Computed values

1. YAuSb2 (space group P4/nmm): DFT (r2SCAN) nearest-neighbour Au–Sb distance 2.87 angstrom, first-neighbor distance r(Sb–Sb) 3.08 angstrom, nearest-neighbour Y–Sb distance 3.17 angstrom
2. Sc5Ir4Ga (space group P4/mmm): DFT (r2SCAN) nearest-neighbour Sc–Ir distance 2.76 angstrom, nearest-neighbour Sc–Ga distance 2.88 angstrom
3. CsCeTe4 (space group P4/nbm): r2SCAN+rVV10 first-neighbor distance r(Te–Te) 2.80 angstrom, nearest-neighbour Ce–Te distance 3.29 angstrom, nearest-neighbour Cs–Te distance 3.92 angstrom
4. TmNiGa4 (space group Cmcm): DFT (r2SCAN) nearest-neighbour Ni–Ga distance 2.32 angstrom, first-neighbor distance r(Ga–Ga) 2.59 angstrom, nearest-neighbour Tm–Ga distance 2.85 angstrom
5. ZnHf4N2S (space group P-6m2): DFT (r2SCAN) nearest-neighbour Hf–N distance 2.23 angstrom, nearest-neighbour Hf–S distance 2.61 angstrom, nearest-neighbour Zn–Hf distance 2.88 angstrom
6. SrMgAmRuO6 (space group Pc): DFT (r2SCAN) nearest-neighbour Ru–O distance 1.94 angstrom, nearest-neighbour Mg–O distance 2.04 angstrom, nearest-neighbour Am–O distance 2.32 angstrom, nearest-neighbour Sr–O distance 2.47 angstrom
7. MnFe6Si (space group Cmmm): DFT (r2SCAN) nearest-neighbour Fe–Si distance 2.49 angstrom, nearest-neighbour Mn–Fe distance 2.49 angstrom, first-neighbor distance r(Fe–Fe) 2.51 angstrom
8. C13H11BrO2S (space group P-1): r2SCAN+rVV10 nearest-neighbour C–H distance 1.08 angstrom, nearest-neighbour C–O distance 1.35 angstrom, first-neighbor distance r(C–C) 1.38 angstrom, nearest-neighbour O–S distance 1.49 angstrom, nearest-neighbour C–Br distance 1.90 angstrom
9. YRu2SiC (space group Cmcm): DFT (r2SCAN) nearest-neighbour Ru–C distance 1.86 angstrom, nearest-neighbour Ru–Si distance 2.46 angstrom, nearest-neighbour Y–C distance 2.66 angstrom
10. KCdNiCl6 (space group C2): r2SCAN+U+rVV10 nearest-neighbour Ni–Cl distance 2.25 angstrom, nearest-neighbour Cd–Cl distance 2.53 angstrom, nearest-neighbour K–Cl distance 3.07 angstrom
11. HfTaNi4 (space group Imma): DFT (r2SCAN) first-neighbor distance r(Ni–Ni) 2.50 angstrom, nearest-neighbour Ta–Ni distance 2.54 angstrom, nearest-neighbour Hf–Ni distance 2.61 angstrom
12. Cs2CoPdO4 (space group C2/m): r2SCAN+U+rVV10 nearest-neighbour Co–O distance 1.79 angstrom, nearest-neighbour Pd–O distance 1.99 angstrom, nearest-neighbour Cs–O distance 2.96 angstrom
13. Sc4Sb2PS (space group P2/m): DFT (r2SCAN) nearest-neighbour Sc–P distance 2.67 angstrom, nearest-neighbour Sc–S distance 2.70 angstrom, nearest-neighbour Sc–Sb distance 2.88 angstrom
14. SrGa2I6 (space group R3): r2SCAN+rVV10 first-neighbor distance r(Ga–Ga) 2.39 angstrom, nearest-neighbour Ga–I distance 2.61 angstrom, nearest-neighbour Sr–I distance 3.31 angstrom
15. Ba7Au2In2 (space group Cmmm): DFT (r2SCAN) first-neighbor distance r(In–In) 2.87 angstrom, nearest-neighbour Ba–Au distance 3.21 angstrom
16. LaNpO2Cl2 (space group P4mm): DFT (r2SCAN) nearest-neighbour Np–O distance 2.36 angstrom, nearest-neighbour La–O distance 2.38 angstrom, nearest-neighbour Np–Cl distance 3.13 angstrom